Computed values

r²SCAN run on Ni3Cu4 in I4/mmm, No. 139 finished: log moment slope with log volume = 1.11, hydrostatic bulk modulus = 186 GPa
r²SCAN run on MoFe4Ru in F-43m finished: log moment slope with log volume = 1.37, hydrostatic bulk modulus = 187 GPa
r²SCAN run on Sc2Hf2Co3 in R-3m, No. 166 finished: log moment slope with log volume = 4.42, hydrostatic bulk modulus = 104 GPa
r²SCAN run on La9In4 in I4/m, No. 87 finished: log moment slope with log volume = 3.20, hydrostatic bulk modulus = 36.0 GPa
r²SCAN run on Y8RhPd2 in C2/m, No. 12 finished: log moment slope with log volume = -0.83, hydrostatic bulk modulus = 58.5 GPa
r2SCAN+rVV10 run on Ta2NbSe2S4 in Cm, No. 8 finished: log moment slope with log volume = 0.74, hydrostatic bulk modulus = 35.8 GPa
r²SCAN run on Ta4Fe7Ge6 in Im-3m, No. 229 finished: log moment slope with log volume = 2.11, hydrostatic bulk modulus = 167 GPa
r²SCAN run on La2Ni4PdGa3 in P-4m2, No. 115 finished: log moment slope with log volume = 1.53, hydrostatic bulk modulus = 109 GPa
r²SCAN run on Y8MgC4 in C2/m, No. 12 finished: log moment slope with log volume = 2.69, hydrostatic bulk modulus = 66.8 GPa
r²SCAN run on Lu4Os7Ge6 in Im-3m finished: log moment slope with log volume = 12.5, hydrostatic bulk modulus = 189 GPa
r²SCAN run on Ti2Se in C2/m finished: log moment slope with log volume = 4.92, hydrostatic bulk modulus = 80.9 GPa
r²SCAN run on Ti4MnCo5 in P4/mmm, No. 123 finished: log moment slope with log volume = 1.36, hydrostatic bulk modulus = 161 GPa
r²SCAN run on Ba3Sr3AuZn2 in Imm2, No. 44 finished: log moment slope with log volume = 0.72, hydrostatic bulk modulus = 18.0 GPa
r²SCAN run on Zr5Al3 in I4/mcm, No. 140 finished: log moment slope with log volume = 1.00, hydrostatic bulk modulus = 107 GPa
r²SCAN run on Ti2MoCo in Fm-3m, No. 225 finished: log moment slope with log volume = 29.1, hydrostatic bulk modulus = 169 GPa
r²SCAN run on Ni5PdSe8 in F-43m finished: log moment slope with log volume = 8.58, hydrostatic bulk modulus = 92.4 GPa
r²SCAN run on Ba2Sr6Ag in Fm-3m, No. 225 finished: log moment slope with log volume = 0.06, hydrostatic bulk modulus = 12.5 GPa
r²SCAN run on HfFeIn5 in P4/mmm finished: log moment slope with log volume = 1.08, hydrostatic bulk modulus = 79.3 GPa
r²SCAN run on CuMn2Se4 in Fd-3m finished: log moment slope with log volume = 0.77, hydrostatic bulk modulus = 71.8 GPa
r²SCAN run on Sc3Mg2Ag in P4/mmm, No. 123 finished: log moment slope with log volume = 2.56, hydrostatic bulk modulus = 59.4 GPa
r2SCAN+U run on Ti2VO5(OH) in P21/c, No. 14 finished: log moment slope with log volume = 0.16, hydrostatic bulk modulus = 164 GPa
r2SCAN+rVV10 run on V3Te4Se2 in C2/m, No. 12 finished: log moment slope with log volume = 0.53, hydrostatic bulk modulus = 31.6 GPa
r²SCAN run on rubidium sesquioxide (Rb4(O2)3) in Fdd2, No. 43 finished: log moment slope with log volume = 0.06, hydrostatic bulk modulus = 26.3 GPa
r²SCAN run on Ti2RhPtGa2 in P-6m2, No. 187 finished: log moment slope with log volume = 3.58, hydrostatic bulk modulus = 161 GPa